the manganese iron cobalt silicide MnFeCo2Si2 (P21/c, monoclinic) (2 + 2 superlattice) was studied in DFT (PBEsol), where its avg. distance from Mn to its 15 NNs equals 2.690 angstrom and its avg. distance from Fe to its 15 NNs equals 2.679 angstrom.